Simulation summary

Within r2SCAN, LaCu2BiO2Se2 in Cmm2 is found to have an E_onset (α = 10 μm⁻¹) of 2.029 eV, a reflectance at 589 nm of 34.39 %, an index of refraction n for 589 nm light of 3.724, a k at 589 nm of 0.621, an index of refraction n for 193 nm light of 2.259 and a k at 193 nm of 2.262.